Simulation summary

lithium interstitial in amorphous Zr2Al2O7, charge q = +1, EF − E_VBM = Eg/2, mean of the per-cell minimum-energy sites | PBEsol on r2SCAN geometries (remark: not checked against measurements; a learned potential made the glass) | formation energy with μ_Li = E(bulk Li): -2.18 eV | formation energy with μ_Li set to the energy of an isolated Li atom: -3.86 eV
amorphous SiCN:H dielectric whose H atomic fraction is 21% (represented by Si46N32C26H28), one Ne atom, most favorable site in one cell, center to nearest glass atom 2.6 Å before insertion, shortest contact after insertion 2.61 Å for Ne–H | r2SCAN+rVV10 (remark: not checked against measurements; the glass is a bond-switching model) | ΔE_sol (free gas → dissolved state, negative if exothermic): -0.15 eV | change in zero-point energy on dissolution: 0.01 eV
Al2Cu (I4/mcm), one P atom captured by the Cu monovacancy, P coordination: 2 Cu + 8 Al, incl. E_f(V_Cu) vs. elemental Cu, P source: PH3, H2 released | r2SCAN (remark: not checked against measurements) | solution energy without ZPE correction: 1.04 eV | dissolution energy including zero-point vibrational energy: 0.84 eV
Si2Ta (P6_222), Co_{Ta} | r2SCAN (remark: not checked against measurements) | heat of solution of cobalt (references: bulk Co and bulk Ta): 2.34 eV